LaNiSi2 [Cmcm] | r2SCAN meta-GGA | Si a-axis RMS displacement at 298 K: 0.089 angstrom | r.m.s. amplitude of vibration of silicon parallel to the b axis at 298 K: 0.071 angstrom | rms thermal displacement of Si atoms parallel to c at 298 K: 0.076 angstrom
triclinic In(SeO3)F [P-1] | r2SCAN meta-GGA | In a-axis RMS displacement at 298 K: 0.078 angstrom | r.m.s. amplitude of vibration of indium parallel to the b axis at 298 K: 0.087 angstrom | rms thermal displacement of In atoms parallel to c at 298 K: 0.087 angstrom | Se a-axis RMS displacement at 298 K: 0.101 angstrom | r.m.s. amplitude of vibration of selenium parallel to the b axis at 298 K: 0.089 angstrom | rms thermal displacement of Se atoms parallel to c at 298 K: 0.086 angstrom
Ca4YO(BO3)3 [Cm] | r2SCAN meta-GGA | B a-axis RMS displacement at 298 K: 0.078 angstrom | r.m.s. amplitude of vibration of boron parallel to the b axis at 298 K: 0.081 angstrom | rms thermal displacement of B atoms parallel to c at 298 K: 0.081 angstrom | O a-axis RMS displacement at 298 K: 0.099 angstrom | r.m.s. amplitude of vibration of oxygen parallel to the b axis at 298 K: 0.108 angstrom | rms thermal displacement of O atoms parallel to c at 298 K: 0.102 angstrom
tetragonal Na2SrV4O12 [P4/nbm] | r2SCAN meta-GGA | rms thermal displacement of O atoms parallel to c at 298 K: 0.117 angstrom | rms displacement of O perpendicular to c at 298 K: 0.115 angstrom
eveite Mn2(AsO4)(OH) | r2SCAN+U | As a-axis RMS displacement at 298 K: 0.082 angstrom | r.m.s. amplitude of vibration of arsenic parallel to the b axis at 298 K: 0.071 angstrom | rms thermal displacement of As atoms parallel to c at 298 K: 0.082 angstrom | O a-axis RMS displacement at 298 K: 0.108 angstrom | r.m.s. amplitude of vibration of oxygen parallel to the b axis at 298 K: 0.103 angstrom | rms thermal displacement of O atoms parallel to c at 298 K: 0.116 angstrom
BiCd2SbO6 [R3] | r2SCAN meta-GGA | rms thermal displacement of Bi atoms parallel to c at 298 K: 0.082 angstrom | rms displacement of Bi perpendicular to c at 298 K: 0.078 angstrom | rms thermal displacement of Cd atoms parallel to c at 298 K: 0.103 angstrom | rms displacement of Cd perpendicular to c at 298 K: 0.083 angstrom | rms thermal displacement of Sb atoms parallel to c at 298 K: 0.070 angstrom | rms displacement of Sb perpendicular to c at 298 K: 0.061 angstrom
orthorhombic Ba4InSbO8 [Cmmm] | r2SCAN meta-GGA | Sb a-axis RMS displacement at 298 K: 0.056 angstrom | r.m.s. amplitude of vibration of antimony parallel to the b axis at 298 K: 0.064 angstrom | rms thermal displacement of Sb atoms parallel to c at 298 K: 0.056 angstrom | O a-axis RMS displacement at 298 K: 0.101 angstrom | r.m.s. amplitude of vibration of oxygen parallel to the b axis at 298 K: 0.095 angstrom | rms thermal displacement of O atoms parallel to c at 298 K: 0.103 angstrom
tetragonal ordered Mg0.5Cd0.5S [P-4m2] | r2SCAN meta-GGA | rms thermal displacement of Mg atoms parallel to c at 298 K: 0.121 angstrom | rms displacement of Mg perpendicular to c at 298 K: 0.118 angstrom | rms thermal displacement of Cd atoms parallel to c at 298 K: 0.129 angstrom | rms displacement of Cd perpendicular to c at 298 K: 0.127 angstrom | rms thermal displacement of S atoms parallel to c at 298 K: 0.115 angstrom | rms displacement of S perpendicular to c at 298 K: 0.113 angstrom
Ca2InN [Cmcm] | r2SCAN meta-GGA | Ca a-axis RMS displacement at 298 K: 0.085 angstrom | r.m.s. amplitude of vibration of calcium parallel to the b axis at 298 K: 0.089 angstrom | rms thermal displacement of Ca atoms parallel to c at 298 K: 0.093 angstrom | In a-axis RMS displacement at 298 K: 0.206 angstrom | r.m.s. amplitude of vibration of indium parallel to the b axis at 298 K: 0.112 angstrom | rms thermal displacement of In atoms parallel to c at 298 K: 0.097 angstrom
trigonal AgNiRuF6 [P-31c] | r2SCAN+U | rms thermal displacement of Ag atoms parallel to c at 298 K: 0.108 angstrom | rms displacement of Ag perpendicular to c at 298 K: 0.130 angstrom | rms thermal displacement of Ni atoms parallel to c at 298 K: 0.131 angstrom | rms displacement of Ni perpendicular to c at 298 K: 0.100 angstrom | rms thermal displacement of Ru atoms parallel to c at 298 K: 0.123 angstrom | rms displacement of Ru perpendicular to c at 298 K: 0.095 angstrom
hexagonal Mg2PtSi [P63/mmc] | r2SCAN meta-GGA | rms thermal displacement of Mg atoms parallel to c at 298 K: 0.085 angstrom | rms displacement of Mg perpendicular to c at 298 K: 0.097 angstrom | rms thermal displacement of Pt atoms parallel to c at 298 K: 0.073 angstrom | rms displacement of Pt perpendicular to c at 298 K: 0.068 angstrom | rms thermal displacement of Si atoms parallel to c at 298 K: 0.115 angstrom | rms displacement of Si perpendicular to c at 298 K: 0.068 angstrom
orthorhombic Cd2SnAs4 [Pnma] | r2SCAN+rVV10 | Cd a-axis RMS displacement at 298 K: 0.141 angstrom | r.m.s. amplitude of vibration of cadmium parallel to the b axis at 298 K: 0.145 angstrom | rms thermal displacement of Cd atoms parallel to c at 298 K: 0.118 angstrom | Sn a-axis RMS displacement at 298 K: 0.119 angstrom | r.m.s. amplitude of vibration of tin parallel to the b axis at 298 K: 0.100 angstrom | rms thermal displacement of Sn atoms parallel to c at 298 K: 0.105 angstrom
wurtz-stannite Cu2MgSiS4 | r2SCAN meta-GGA | Si a-axis RMS displacement at 298 K: 0.085 angstrom | r.m.s. amplitude of vibration of silicon parallel to the b axis at 298 K: 0.085 angstrom | rms thermal displacement of Si atoms parallel to c at 298 K: 0.083 angstrom | S a-axis RMS displacement at 298 K: 0.094 angstrom | r.m.s. amplitude of vibration of sulfur parallel to the b axis at 298 K: 0.095 angstrom | rms thermal displacement of S atoms parallel to c at 298 K: 0.092 angstrom
monoclinic Ge2SiSe4 [P21/c] | r2SCAN+rVV10 | Se a-axis RMS displacement at 298 K: 0.127 angstrom | r.m.s. amplitude of vibration of selenium parallel to the b axis at 298 K: 0.132 angstrom | rms thermal displacement of Se atoms parallel to c at 298 K: 0.126 angstrom
monoclinic MgAl(HPO4)(PO4)·2H2O [P21] | r2SCAN meta-GGA | O a-axis RMS displacement at 298 K: 0.111 angstrom | r.m.s. amplitude of vibration of oxygen parallel to the b axis at 298 K: 0.107 angstrom | rms thermal displacement of O atoms parallel to c at 298 K: 0.113 angstrom
Rb2CuTaS4 [Fddd] | r2SCAN+rVV10 | Ta a-axis RMS displacement at 298 K: 0.088 angstrom | r.m.s. amplitude of vibration of tantalum parallel to the b axis at 298 K: 0.115 angstrom | rms thermal displacement of Ta atoms parallel to c at 298 K: 0.120 angstrom | S a-axis RMS displacement at 298 K: 0.118 angstrom | r.m.s. amplitude of vibration of sulfur parallel to the b axis at 298 K: 0.149 angstrom | rms thermal displacement of S atoms parallel to c at 298 K: 0.149 angstrom
hexagonal Dy3CuSiS7 [P63] | r2SCAN meta-GGA | rms thermal displacement of Dy atoms parallel to c at 298 K: 0.090 angstrom | rms displacement of Dy perpendicular to c at 298 K: 0.082 angstrom | rms thermal displacement of Cu atoms parallel to c at 298 K: 0.129 angstrom | rms displacement of Cu perpendicular to c at 298 K: 0.087 angstrom | rms thermal displacement of Si atoms parallel to c at 298 K: 0.072 angstrom | rms displacement of Si perpendicular to c at 298 K: 0.081 angstrom
monoclinic Ca2GaSbO6 [P21/c] | r2SCAN meta-GGA | Ca a-axis RMS displacement at 298 K: 0.078 angstrom | r.m.s. amplitude of vibration of calcium parallel to the b axis at 298 K: 0.078 angstrom | rms thermal displacement of Ca atoms parallel to c at 298 K: 0.080 angstrom | Ga a-axis RMS displacement at 298 K: 0.061 angstrom | r.m.s. amplitude of vibration of gallium parallel to the b axis at 298 K: 0.060 angstrom | rms thermal displacement of Ga atoms parallel to c at 298 K: 0.059 angstrom
orthorhombic Ca5In2Sb6 [Pbam] | r2SCAN+rVV10 | Ca a-axis RMS displacement at 298 K: 0.112 angstrom | r.m.s. amplitude of vibration of calcium parallel to the b axis at 298 K: 0.113 angstrom | rms thermal displacement of Ca atoms parallel to c at 298 K: 0.123 angstrom | In a-axis RMS displacement at 298 K: 0.118 angstrom | r.m.s. amplitude of vibration of indium parallel to the b axis at 298 K: 0.116 angstrom | rms thermal displacement of In atoms parallel to c at 298 K: 0.109 angstrom
Cu2SiTe3 [Cc] | r2SCAN+rVV10 | Te a-axis RMS displacement at 298 K: 0.100 angstrom | r.m.s. amplitude of vibration of tellurium parallel to the b axis at 298 K: 0.099 angstrom | rms thermal displacement of Te atoms parallel to c at 298 K: 0.104 angstrom
monoclinic BaAs2O6 [C2/c] | r2SCAN meta-GGA | Ba a-axis RMS displacement at 298 K: 0.094 angstrom | r.m.s. amplitude of vibration of barium parallel to the b axis at 298 K: 0.086 angstrom | rms thermal displacement of Ba atoms parallel to c at 298 K: 0.095 angstrom | As a-axis RMS displacement at 298 K: 0.077 angstrom | r.m.s. amplitude of vibration of arsenic parallel to the b axis at 298 K: 0.071 angstrom | rms thermal displacement of As atoms parallel to c at 298 K: 0.072 angstrom
monoclinic Na2H2P2O6·6H2O [C2/c] | r2SCAN+rVV10 | P a-axis RMS displacement at 298 K: 0.097 angstrom | r.m.s. amplitude of vibration of phosphorus parallel to the b axis at 298 K: 0.108 angstrom | rms thermal displacement of P atoms parallel to c at 298 K: 0.100 angstrom | O a-axis RMS displacement at 298 K: 0.135 angstrom | r.m.s. amplitude of vibration of oxygen parallel to the b axis at 298 K: 0.138 angstrom | rms thermal displacement of O atoms parallel to c at 298 K: 0.140 angstrom
orthorhombic La2ScSbO7 [Imma] | r2SCAN meta-GGA | Sb a-axis RMS displacement at 298 K: 0.052 angstrom | r.m.s. amplitude of vibration of antimony parallel to the b axis at 298 K: 0.051 angstrom | rms thermal displacement of Sb atoms parallel to c at 298 K: 0.052 angstrom | O a-axis RMS displacement at 298 K: 0.078 angstrom | r.m.s. amplitude of vibration of oxygen parallel to the b axis at 298 K: 0.077 angstrom | rms thermal displacement of O atoms parallel to c at 298 K: 0.078 angstrom
Sr2AlO3F [P4/nmm] | r2SCAN meta-GGA | rms thermal displacement of F atoms parallel to c at 298 K: 0.098 angstrom | rms displacement of F perpendicular to c at 298 K: 0.122 angstrom